Simulation summary

actinium tantalum oxide (Ac6TaO12) [R-3, #148] was studied in r2SCAN meta-GGA, where its density equals 8.59 g/cm³, its energy above competing phases equals 58 meV/atom, its cohesive energy equals 6.79 eV/atom and its states at Fermi level equals 0.58 per eV per atom.

Within r2SCAN meta-GGA, sodium dysprosium technetium oxide (Na2DyTcO6) [P21/c, #14] is found to have a density of 5.36 g/cm³ and an energy above competing phases of 102 meV/atom.

CaSc8SiS10 [P1, #1] was studied in r2SCAN meta-GGA, where its density equals 3.04 g/cm³, its energy above competing phases equals 44 meV/atom, its cohesive energy equals 5.50 eV/atom and its states at Fermi level equals 0.26 per eV per atom.

ScCrO3 [Pnma] was studied in r2SCAN meta-GGA, where its density equals 4.85 g/cm³, its energy above competing phases equals 23 meV/atom and its cohesive energy equals 6.32 eV/atom.

Within r2SCAN meta-GGA, KCa2LaFe2O6(TeO3) [P21, #4] is found to have a density of 4.56 g/cm³, an energy above competing phases of 65 meV/atom and a cohesive energy of 5.23 eV/atom.

Within r2SCAN+rVV10, TlAsO4 [Cmcm, #63] is found to have a density of 6.95 g/cm³, an energy above competing phases of 25 meV/atom and a cohesive energy of 3.97 eV/atom.

Within r2SCAN meta-GGA, intermetallic SrZn12 [P6/mmm, #191] is found to have a density of 7.03 g/cm³, an energy above competing phases of 87 meV/atom, a cohesive energy of 1.63 eV/atom and a states at Fermi level of 0.27 per eV per atom.

Within r2SCANh, FrRb11(OCN)11(SCN) [P1, #1] is found to have a density of 3.06 g/cm³ and an energy above competing phases of 46 meV/atom.

Within r2SCAN+rVV10, sodium indium telluride (NaInTe2) [R-3m, #166] is found to have a density of 5.49 g/cm³ and a cohesive energy of 2.89 eV/atom.

When ZnTe (F-43m) is measured, the cohesive energy is 2.4 eV per atom. When ZnTe (sphalerite, F-43m) is measured, the density is 5.68 g/cm³. ZnTe [P42/mnm] was studied in r2SCAN+rVV10, where its density equals 5.40 g/cm³, its energy above competing phases equals 66 meV/atom and its cohesive energy equals 2.54 eV/atom.

Within r2SCAN meta-GGA, FeNiSi [Pnma] is found to have a density of 7.10 g/cm³, an energy above competing phases of 113 meV/atom, a cohesive energy of 4.94 eV/atom and a states at Fermi level of 0.49 per eV per atom.

Within r2SCAN+U, lanthanum tungsten oxide (La2WO6) [P21/c, #14] is found to have a density of 7.54 g/cm³ and an energy above competing phases of -46 meV/atom.

Within r2SCAN meta-GGA, yttrium iridium boride (YIr3B) [Pm-3m, #221] is found to have a density of 15.17 g/cm³, a cohesive energy of 7.03 eV/atom and a states at Fermi level of 0.47 per eV per atom.

bismuth titanium fluoride (Bi3TiF13) [Cmcm, #63] was studied in r2SCAN meta-GGA, where its density equals 5.72 g/cm³, its energy above competing phases equals 51 meV/atom and its cohesive energy equals 4.23 eV/atom.

Within r2SCAN+U, strontium titanium oxide (Sr3Ti2O7) [Pmm2, #25] is found to have a density of 4.62 g/cm³.

Within r2SCAN meta-GGA, intermetallic Fe3Pd [P4/nmm, #129] is found to have a density of 8.95 g/cm³, an energy above competing phases of -9 meV/atom, a cohesive energy of 4.59 eV/atom and a states at Fermi level of 0.57 per eV per atom.

Sr3Y8GeF32 [Pm, #6] was studied in r2SCAN0, where its density equals 4.73 g/cm³ and its energy above competing phases equals 50 meV/atom.

intermetallic ReAl2 [Immm, #71] was studied in r2SCAN meta-GGA, where its density equals 9.30 g/cm³, its energy above competing phases equals 78 meV/atom, its cohesive energy equals 5.16 eV/atom and its states at Fermi level equals 0.64 per eV per atom.

Within r2SCAN meta-GGA, Hf2SiAs3 [P-4m2, #115] is found to have a density of 9.33 g/cm³, a cohesive energy of 5.13 eV/atom and a states at Fermi level of 0.267 per eV per atom.

Within r2SCAN meta-GGA, intermetallic KPt3Ga2 [P6/mmm, #191] is found to have a density of 11.51 g/cm³, an energy above competing phases of -45 meV/atom, a cohesive energy of 4.56 eV/atom and a states at Fermi level of 0.33 per eV per atom.

Within r2SCAN meta-GGA, MgSiN [P-3m1] is found to have a density of 2.72 g/cm³, an energy above competing phases of 233 meV/atom, a cohesive energy of 4.45 eV/atom and a states at Fermi level of 0.09 per eV per atom.

TlSc(AsO4)2 [I-4m2, #119] was studied in r2SCAN+rVV10, where its density equals 6.00 g/cm³, its energy above competing phases equals 29 meV/atom and its cohesive energy equals 4.76 eV/atom.

CsNaHf2Ta32Bi4 [P4/mmm, #123] was studied in r2SCAN+rVV10, where its density equals 14.95 g/cm³, its energy above competing phases equals 56 meV/atom, its cohesive energy equals 7.33 eV/atom and its states at Fermi level equals 1.05 per eV per atom.

Ta3Ru8Sn5 [P4/mmm] was studied in r2SCAN meta-GGA, where its density equals 12.48 g/cm³, its energy above competing phases equals 33 meV/atom, its cohesive energy equals 5.92 eV/atom and its states at Fermi level equals 0.43 per eV per atom.